DFT results

r²SCAN gives B₂NP in R3m, No. 160 a hole conductivity effective mass (directional harmonic mean) of 0.286 m_0.

LDA gives 1T-HfS2 in P-3m1 (+1% uniaxial strain along [1-100]) a hole conductivity effective mass (directional harmonic mean) of 0.629 m_0.

r²SCAN gives Sn₂BiTaO₆ in R3̄, No. 148 a hole conductivity effective mass (directional harmonic mean) of 0.582 m_0.

PBE predicts that CsBrF in I4/mmm (-0.75% biaxial strain in the (001) plane) has a hole conductivity effective mass (directional harmonic mean) of 2.808 m_0, a ΔE vs. the undeformed cell of 0.438 meV atom⁻¹ and an avg. in-plane stress (+ = tension) of -0.319 GPa.

PBEsol predicts that InSc₂AlN₄ in P4̄m2, No. 115 (remark: doubtful) has a hole conductivity effective mass (directional harmonic mean) of 5.978 m_0.

PBEsol gives SnSiO₄ in Imm2, No. 44 (remark: doubtful) a hole conductivity effective mass (directional harmonic mean) of 3.164 m_0.

PBEsol gives Na₄SnO₃ in Cc, No. 9 (-1.6% (100) biaxial strain) a hole conductivity effective mass (directional harmonic mean) of 1.936 m_0, a ΔE vs. the undeformed cell of 2.061 meV atom⁻¹ and an avg. in-plane stress (+ = tension) of -1.160 GPa.

r²SCAN predicts that Ti₂Si₃C₅ in P3m1, No. 156 (remark: doubtful) has a hole conductivity effective mass (directional harmonic mean) of 1.948 m_0.

GLLB-SC gives KYSn₂O₆ in Amm2, No. 38 (P = 2.5 GPa) a hole conductivity effective mass (directional harmonic mean) of 1.997 m_0.

GLLB-SC predicts that InAlSe₂ in Cm, No. 8 (under uniaxial strain of +1% in the [100] direction) has a hole conductivity effective mass (directional harmonic mean) of 0.364 m_0.

SCAN predicts that SnSi13 in R3 has a hole conductivity effective mass (directional harmonic mean) of 0.229 m_0.

vdW-DF-cx predicts that Sr₂ZrSnO₆ in I4/m, No. 87 (remark: doubtful) has a hole conductivity effective mass (directional harmonic mean) of 2.342 m_0.

LDA predicts that AlBN₂ in Pmc2₁, No. 26 (remark: doubtful) has a hole conductivity effective mass (directional harmonic mean) of 0.924 m_0.

rev-vdW-DF2 gives Sn₃PtSe₈ in C2/m, No. 12 (-0.5% (001) biaxial strain) a hole conductivity effective mass (directional harmonic mean) of 0.292 m_0, a ΔE vs. the undeformed cell of 0.334 meV atom⁻¹ and an avg. in-plane stress (+ = tension) of -0.393 GPa.

PBEsol gives HfZrGe₂O₈ in Pmmm, No. 47 a hole conductivity effective mass (directional harmonic mean) of 2.080 m_0.

PBE+D3(BJ) predicts that W4SeS7 in Cm (-2.4% biaxial strain in the (100) plane) has a hole conductivity effective mass (directional harmonic mean) of 0.777 m_0, a ΔE vs. the undeformed cell of 19.98 meV atom⁻¹ and an avg. in-plane stress (+ = tension) of -7.709 GPa.

PBEsol gives Y₃Sc₂InN₆ in P2/m, No. 10 (under uniaxial strain of +0.75% in the [100] direction) a hole conductivity effective mass (directional harmonic mean) of 0.450 m_0, a ΔE vs. the undeformed cell of 0.615 meV atom⁻¹ and an applied uniaxial stress (σ > 0 for tension) of 2.139 GPa.

PBE gives La₂YLuO₆ in Pm, No. 6 (under uniaxial strain of -3.6% in the [010] direction) (remark: doubtful) a hole conductivity effective mass (directional harmonic mean) of 3.140 m_0.

r²SCAN predicts that MgCdSn2O4 in Pm has a hole conductivity effective mass (directional harmonic mean) of 1.137 m_0.

revPBE gives KCO₂ in Pbam, No. 55 (remark: doubtful) a hole conductivity effective mass (directional harmonic mean) of 3.182 m_0.

PBEsol predicts that ScAl₃N₄ in Pm, No. 6 has a hole conductivity effective mass (directional harmonic mean) of 2.995 m_0.

PBEsol predicts that rutile titania has a hole conductivity effective mass (directional harmonic mean) of 2.835 m_0. Experimentally, TiO2 (anatase, I41/amd) has a hole mass of 0.8 m_e (298 K).

r²SCAN gives magnesium tungsten oxide in I4₁/amd, No. 141 a hole conductivity effective mass (directional harmonic mean) of 3.302 m_0.

PBEsol gives GaAlN2 in P3m1 a hole conductivity effective mass (directional harmonic mean) of 0.681 m_0.